First-principles data

- Li2TeO4 (space group P4122): GW (G0W0@r2SCAN) calculated E_gap 5.6 eV
- Fe(CO₃)(O₂) (space group P1, triclinic): r2SCAN+U+rVV10 G-modulus 26.9 GPa, E 70.6 GPa, ν 0.31, mass density 3.29 g/cc, bulk modulus of elasticity 58.1 GPa, universal anisotropy factor AU 5.1
- AgZnAl₂ (space group P2/m, monoclinic): r2SCAN meta-GGA ρλ product along the least favorable axis 11.2 ×10⁻¹⁶ Ω m²
- Nb₅Mo₅Si₆ (space group Cm, monoclinic): r2SCAN meta-GGA electron occupation of the 4d subshell per niobium atom 4.4, occupied Nb 4d band centre relative to EF -2.70 eV, electron occupation of the 4d subshell per molybdenum atom 5.4, occupied Mo 4d band centre relative to EF -2.68 eV, electron occupation of the 3p subshell per silicon atom 2.8, occupied Si 3p band centre relative to EF -3.99 eV